Simulation summary

## ordered GeSe0.25S0.75 (space group P-1), substitutional phosphorus impurity at the sulfur site, alloy with ordered site occupancy, 2i crystallographic site with 3 adjacent germanium atoms, 2.44 Å away on average
r²SCAN+rVV10 results
net atomic charge of P from Bader analysis, defect charge state 0: -0.74 e
net atomic charge of P from Bader analysis, defect charge state -1: -0.81 e

## BiSbTe3 (space group P2/m), substitutional phosphorus impurity at the tellurium site, ordered alloy, Wyckoff 2n, coordinated by 1 Sb and 2 Bi at an average distance of 3.04 Å
r²SCAN+rVV10 results
net atomic charge of P from Bader analysis, defect charge state -1: -0.67 e

## clean InN(0001)-(2×2) with In adatoms, neutral P atom on N's site, 1.30 nm² surface cell
r²SCAN+rVV10 results
Bader partial charge on phosphorus in the 6th atomic layer: -1.10 e